DFT results

[DFT (PBEsol)] MgO2Zn [P4/mmm], +3% uniaxial strain parallel to [110]: volume per atom = 9.7 Å³ per atom
[GFN1-xTB (tight binding)] MoReS8W2 [P-6m2], (0001) plane strained biaxially by +2%: D(E) averaged from about 0.4 eV below to about 0.4 eV above E_F = 0.218 states/eV per atom
[r2SCAN meta-GGA] akimotoite (MgO3Si), under biaxial strain of +3% in the (0001) plane, other dimensions fixed: mean nearest-neighbour (NN) spacing = 1.847 angstrom, shortest bond length from Mg to its first coordination sphere = 2.036 angstrom, longest Mg–X distance (X = first-shell neighbor) = 2.213 angstrom
[DFT (PBE)] TiTaSi4 [C2/m], +1% biaxial strain in the (001) plane, other dimensions held: D(E) averaged from about 0.4 eV below to about 0.4 eV above E_F = 0.417 states/eV per atom